Calculated properties

Compound & Space group & Functional & Magnetic moment per atom [μ_B/atom] \\
\hline
Cd3CaSe4 & P-43m & r2SCAN+rVV10 & 0.00 \\